| Crystal | System | Functional | Remark | log10(k_rev/s⁻¹) with zero-point energy correction at 125 °C | log10(k_rev/s⁻¹) with zero-point energy correction at 400 °C |
|---|---|---|---|---|---|
| an As dangling bond (backed by two Ga) near the interface of Al2O3 on As-terminated GaAs(001) | 0.7 Å into the GaAs from interface 1, the upper As-terminated (001) face of GaAs against Al2O3, total charge 0, reaction: As-H + H′2 → As-H′ + HH′ | HISS + transition-state theory with a kT/h prefactor | one path at one site in one model; an end point may not be fully relaxed; more than one step, with one saddle converged; not checked against measurements | -3.4 | 3.5 |
| O dangling bond, one Si back-bond, near the interface of SiO2 on Si0.5Ge0.5(001) held at the Si lattice parameter | 5.3 Å into the amorphous SiO2 from interface 1, total charge 0, reaction: O-H + H′2 → O-H′ + HH′ | r²SCAN + transition-state theory with a kT/h prefactor | one path at one site in one model; the products have a lower arrangement; the same calculation in HSE06 missed its lab check | -22.2 | -7.6 |
| trivalent Si center back-bonded to two Si atoms and one O atom near the Si(001)/HfSiO4 interface | 0.7 Å into the Si from interface 1, the upper (001) face of Si against HfSiO4, total charge 0, reaction: Si• + H2O → Si-OH + H | r²SCAN+rVV10 + transition-state theory with a kT/h prefactor | one path at one site in one model; the released atom ends up bonded, not free; more than one step, with one saddle converged; not checked against measurements | 1.1 | 6.2 |
| SiO2 on Si(001) (model 2) | Si dangling bond (backed by three Si, a model of the Pb1 centre) near the interface, 1.1 Å into the Si from interface 2, total charge +1, reaction: Si-H → H in one of that atom's back bonds | r²SCAN + transition-state theory with a kT/h prefactor | one path at one site in one model; the same calculation in HSE06 missed its lab check | 8.7 | 10.7 |
| O vacancy near the amorphous Al2O3/amorphous SiO2 interface | 0.9 Å into the amorphous SiO2 from interface 1, total charge 0, reaction: Si-Si + a free H atom → Si• + H-Si, or a bridge of H | HSE06 + transition-state theory with a kT/h prefactor | one path at one site in one model; not checked against measurements | 10.8 | 11.9 |
| O-vacancy defect close to the Al2O3-on-In0.5Ga0.5As(001) interface (In0.5Ga0.5As termination: As) | 1.8 Å into the amorphous Al2O3 from interface 1, the upper As-terminated (001) face of In0.5Ga0.5As against Al2O3, total charge 0, reaction: the O vacancy + H2 → 2 H on its cations | HISS + transition-state theory with a kT/h prefactor | one path at one site in one model; an end point may not be fully relaxed; not checked against measurements | -10.8 | -0.9 |
| threefold-coordinated Ga atom with one dangling bond and three N neighbours, near the interface between SiO2 and the polar faces of Al0.25Ga0.75N | 0.6 Å into the Al0.25Ga0.75N from interface 1, the metal face, (0001), of Al0.25Ga0.75N against SiO2, total charge 0, reaction: among the atoms of Ga-H + HF, a step that breaks Ga-H and F-H and forms Al-F and H-H | r²SCAN + transition-state theory with a kT/h prefactor | one path at one site in one model; a more direct path may be much lower; an end point may not be fully relaxed; not checked against measurements | 5.0 | 8.4 |
| near-interface Si dangling bond with three O back-bonds at SiO2/Si-strained Si0.75Ge0.25(001) | 3.6 Å into the amorphous SiO2 from interface 2, total charge 0, reaction: Si• + H2O → Si-OH + H | LC-ωPBE + transition-state theory with a kT/h prefactor | one path at one site in one model; the bonds that change differ from those named; the released atom ends up bonded, not free; not checked against measurements | -13.0 | -2.2 |
| Si dangling bond back-bonded to two C and one O near the SiO2/3C-SiC(001) interface | 0.8 Å into the 3C-SiC from interface 1, total charge 0, reaction: Si• + H2O → Si-OH + H | RPBE + transition-state theory with a kT/h prefactor | one path at one site in one model; the bonds that change differ from those named; a higher saddle may be missing; more than one step, with one saddle converged; the products have a lower arrangement; not checked against measurements | 8.2 | 10.3 |
| a Si dangling bond (backed by three N) near the interface of SiO2 on Si3N4 | 2.0 Å into the amorphous Si3N4 from interface 1, total charge +1, reaction: Si-H → bare Si + H on a nearby anion | r²SCAN + transition-state theory with a kT/h prefactor | one path at one site in one model; not checked against measurements | 9.0 | 10.8 |
| Si₂Ge≡Ge• centre near the SiO2/relaxed Si0.25Ge0.75(001) interface | 1.4 Å into the Si0.25Ge0.75 from interface 1, total charge 0, reaction: Ge• + NH3 → Ge-NH2 + H | r²SCAN + transition-state theory with a kT/h prefactor | one path at one site in one model; the released atom ends up bonded, not free; an end point may not be fully relaxed; the products have a lower arrangement; not checked against measurements | 5.1 | 8.5 |
| O DB with two Hf back bonds near the amorphous HfO2/monolayer WSe2 interface | 1.2 Å into the amorphous HfO2 from interface 2, total charge 0, reaction: O-H + H′2 → O-H′ + HH′ | HSE06+D3(BJ) + transition-state theory with a kT/h prefactor | one path at one site in one model; an end point may not be fully relaxed; more than one step, with one saddle converged; not checked against measurements | 1.6 | 6.4 |